## additional F atom in a-WSi<sub>2</sub>, one supercell, highest-energy transition state of the easiest percolating path, with Si atoms at 1.69, 2.31 and 2.60 Å
DFT (r2SCAN) results
remark: a learned potential made the glass
net Bader charge of the fluorine atom: -0.94 e
est. partial vol. of F: 10.8 Å^3
largest displacement of any host atom (here Si): 1.29 angstrom

## zinc telluride (space group F-43m), (111) CTB, rotation-type twin
PBEsol on r2SCAN geometries results
remark: not checked against measurements
fault energy per unit area: 10.4 mJ/m²

## silicon(IV) oxide (space group P3<sub>1</sub>21), α-quartz type, uniaxial deformation normal to (11-20), no lateral cell relaxation
DFT (r2SCAN) results
Cauchy stress at 15.8% tensile strain: 21.8 GPa
Cauchy stress at 16.5% tensile strain: 23.3 GPa
Cauchy stress at 18% tensile strain: 26.2 GPa
Cauchy stress at 21% tensile strain: 31.5 GPa
Cauchy stress at 24% tensile strain: 36.1 GPa
Cauchy stress at 27% tensile strain: 40.2 GPa

## pristine (0001) facet of α-phase Al<sub>2</sub>O<sub>3</sub>, surface Al atom (bonded to 3 O, and to N of the adsorbate; 0.4 Å above the adsorbate-free surface's top heavy atom) beside intact adsorbed benzotriazole, θ = 0.73 nm⁻²
PBEsol ΔSCF on r2SCAN+rVV10 geometries results
remark: its lab check passed, but had no case like this
XPS chemical shift of Al 2p3/2 from the substrate component: -0.27 eV

## adsorbed SiF on Si-terminated IrSi(011), with lattice axes ordered b < a < c, surface cell area 1.57 nm²
r2SCAN+rVV10//rev-vdW-DF2 results
remark: not checked against measurements
integral formation energy per adsorbate at 10.2 nm⁻² coverage, vs. HF(g), SiH<sub>4</sub>(g) and H<sub>2</sub>(g): -1.81 eV

## CH⁻ + Cl dissociation channel of isolated CHCl⁻
ωB97M-V//ωB97X-D3(BJ) results
remark: not checked against measurements
reaction energy for dissociation at 0 K: 4.03 eV

## glassy InGaZnO<sub>4</sub>, In atom (bonded to 6 O; 3.62 Å from the defect) at interstitial H (charge -1; as H on metal; nearest metals Zn at 1.7 Å, Ga at 1.7 Å, Ga at 3.1 Å, In at 3.4 Å and In at 3.4 Å)
LAK on r2SCAN geometries results
remark: such values missed their lab check, which had only other elements; a learned potential made the glass; usually not the lowest form at this charge; includes a lasting rearrangement of the glass
¹¹⁵In NQCC (C_Q): 197 MHz

## isolated Mo adatom on Ta(110) under 1.5% biaxial tensile strain
r2SCAN+rVV10 results
remark: not checked against measurements
lowest-barrier direction's hop activation energy: 0.675 eV

## β-Si3N4 (space group P63/m), vacancy of Si, charge 0, spin 1, about Cs symmetry, nucleus: N with 1 N at 1.50 Å and 2 Si at 1.73 to 1.77 Å, part of the defect, 3.86 Å from the atom with the most spin
PBEsol on HSE06 geometries results
¹⁴N Fermi contact hyperfine constant: -0.20 MHz
dipolar hyperfine coupling T of ¹⁴N (A∥ = A<sub>iso</sub> + 2T): 0.03 MHz
¹⁴N nuclear quadrupole coupling constant: 6.58 MHz
Voronoi atomic spin population ρ: 0.000 electrons

## zinc-blende GeSi (space group F-43m), O<sub>Ge</sub> defect
DFT (r2SCAN) results
shortest O–Si bond length, q = 0: 1.70 angstrom
off-center displacement of O (charge state 0): 1.00 angstrom
shortest O–Si bond length, q = -1: 1.69 angstrom
off-center displacement of O (charge state -1): 1.26 angstrom

## F adsorbed on clean W(110), coverage 10.6 nm⁻², removal of one surface atom as WF4(g), 0.85 nm² surface cell
RPBE//r2SCAN+rVV10 results
remark: not checked against measurements; an upper bound
energy required for removal at the least strongly held site found, any ligands being taken from the surface: 4.80 eV

## isolated ZnO(10-10) slab of 5 cation planes built from the P6_3mc wurtzite phase, nothing adsorbed on either face
r2SCAN+rVV10 results
remark: not checked against measurements; the k-mesh can miss a band edge
VBM depth below the mean vacuum level of the two faces: 5.92 eV
electron affinity χ (two-surface average): 4.75 eV
calculated band gap E<sub>g</sub> (counting any surface states): 1.16 eV

## non-crystalline Ga-Zn oxide of metal composition Ga:Zn = 1:2, interstitial H (charge 0; as H on metal; nearest metals Zn at 1.8 Å, Zn at 1.8 Å, Zn at 2.0 Å, Zn at 2.6 Å and Ga at 2.8 Å)
LAK on r2SCAN geometries results
remark: not checked against measurements; a learned potential made the glass; the structure isn't a minimum in HSE06; this form is never the stable one in HSE06
standard deviation of the full EPR spectrum due to In, Ga and H hyperfine splittings: 10.0 mT
residual In, Ga and H hyperfine-induced ESR width without the dominant nucleus (SD of the full spectrum about its centre): 1.2 mT
effective fraction of the ~160-atom cell over which the spin is delocalised (participation ratio): 0.071

## FeCl2(10-14), reaction Fe(CO)* + 2 Cl* → Fe vacancy + FeCl2(CO)(g) at a top Fe atom (originally bonded to 5 Cl), 1.50 nm² cell
HSE06-D3(BJ)//r2SCAN+rVV10 results
remark: not checked against measurements; another spin state is close in energy; includes a rearrangement of the surface; the vacancy's form may be peculiar to r2SCAN+rVV10
etch product desorption energy: 3.37 eV

## monoclinic HfO2 (space group P21/c), Os on Hf's site, net spin 0 μB at charge -2 and 1 μB at charge -3
DFT (r2SCAN) results
remark: a lower electronic state was found; one charge is never the lowest (negative U); the host also self-traps holes; such energies were too low in their lab check
vertical luminescence energy for valence-band hole capture, initial defect charge -3: 2.07 eV

## amorphous 2:1:2 indium-gallium-zinc oxide, In atom (bonded to 6 O; 2.73 Å from the defect) at interstitial H (charge +1; as a hydroxyl; nearest metals In at 2.6 Å, Zn at 2.7 Å, In at 2.7 Å, In at 2.7 Å and In at 2.8 Å)
HSE06 on r2SCAN geometries results
remark: such values missed their lab check, which had only other elements; a learned potential made the glass
¹¹⁵In NQCC (C_Q): -147 MHz

## aqueous cleavage of the Sn-O bond of Sn(CH3)(OH)2-OSn(OH)2CH3 (a cluster model of a tin-oxo resist) by water, hydrolytic cleavage in neat water with 3 additional explicit waters
PBE0-D3(BJ)/SMD//B3LYP-D4 results
remark: this method missed its lab check; includes the metal's uptake of water; the metal may hold too few waters; forms with a further bridge, which can be much lower, were left out
reactant-complex free energy at 25 °C, referenced to the free reactants: -2.0 kJ mol⁻¹
Gibbs free energy of activation for Sn–O bond cleavage at 25 °C relative to the separated reactants: 17.4 kJ mol⁻¹
Gibbs free energy of the product complex relative to the separated reactants at 25 °C: 4.2 kJ mol⁻¹

## aqueous half-reaction [Mn(NH3)4(H2O)2]³⁺ + e⁻ ⇌ [Mn(NH3)4(H2O)2]²⁺
r2SCAN-D4/SMD//B3LYP-D4 with 12 explicit outer waters results
remark: the method's mean absolute error on like measurements is 0.30 V
standard-state reduction potential referenced to SHE: 0.47 V

## oxidation of GeH(SiH<sub>3</sub>)F–SiH<sub>3</sub> (SiGe model cluster) at the Ge–Si bond by CH3COOOH(aq), 3 additional explicit water molecules, 1 M etchant, stepwise oxidation
r2SCAN-D4/SMD//B3LYP-D4 results
remark: this method missed its lab check; ωB97M-V's barriers for Ge and SiGe are far above those from measured etch rates
Gibbs free energy barrier at 25 °C (largest rise from the reactants or any preceding minimum): 59.3 kJ mol⁻¹
decadic logarithm of the Eyring–Polanyi rate per bond in s⁻¹ at 25 °C with etchant at 1 mol dm⁻³: 2.4

## solid Ru(C13H19)2 (C13H19 has SMILES C=C(C)[CH-]C1=CCC2CC1C2(C)C), molecular crystal, space group P21, 2 formula units per primitive cell, hypothetical packing copied from the Fe analogue
r2SCAN-D4//rev-vdW-DF2 results
remark: the same calculation in rev-vdW-DF2 missed its lab check on differences between like compounds
static-lattice sublimation energy: 117.3 kJ mol⁻¹
Δ<sub>sub</sub>H at 298 K (approximated by static Δ<sub>sub</sub>E − 2RT): 112.3 kJ mol⁻¹
D4 dispersion contribution to the static sublimation energy: 88.2 kJ mol⁻¹

## conversion of adsorbed CHCHC and adsorbed oxygen into adsorbed CCHC and adsorbed OH on Rh(211)
harmonic transition-state theory on optB88-vdW//rev-vdW-DF2 results
remark: the same calculation in rev-vdW-DF2 missed its lab check on barriers; a much lower path may exist
200 °C forward rate constant per site at unit coverages, log10(k/s⁻¹): -3.2
300 °C forward rate constant per site at unit coverages, log10(k/s⁻¹): -0.3
400 °C forward rate constant per site at unit coverages, log10(k/s⁻¹): 1.7
log₁₀(k_−1/s⁻¹), reverse step, per site with θ = 1 for each reacting adsorbate, T = 300 °C: 1.9

## 4H-carborundum, Fe<sub>C</sub> defect, 4H, Fe_C(k), q = +2, 2 unpaired spins, relaxed off-center, no phonon–carrier scattering, n<sub>def</sub> = 1×10²⁰ cm⁻³, orientational average
PBEsol (partly with r2SCAN force constants) + T-matrix and Boltzmann transport results
remark: the same calculation in r2SCAN missed its lab check on dopants that give free carriers; the defect's scattering is probably a little low; leaves out scattering by the defect's spin or reorientation; may not be converged in the phonon mesh; from a small supercell, whose images affect the defect strongly; rough, as it relaxed to another structure than r2SCAN's; that move may be an artifact of one k-point; sensitive to a small gap between the defect's levels
κ<sub>ph</sub> at 300 K for a 20 nm phonon-boundary scattering length: 20.3 W/m-K
κ<sub>ph</sub> at 300 K for a 100 nm phonon-boundary scattering length: 35.6 W/m-K
κ<sub>ph</sub> at 300 K for a 1000 nm phonon-boundary scattering length: 53.6 W/m-K

## ring cleavage of surface-bound cyclo[C(C)CCHCHCH] to give the open-chain species CCHCHCHCC* on Ir(111)
optB88-vdW//rev-vdW-DF2 results
remark: not checked against measurements
energy change of the surface reaction, each species adsorbed on its own: -0.37 eV

## gas-phase dissociative ionization e⁻ + SiHMe2 → SiHMe + CH3⁺ + 2 e⁻
r2SCAN-D4//ωB97X-D3(BJ) results
remark: not checked against measurements
thermochemical reaction threshold ΔE(0 K): 13.02 eV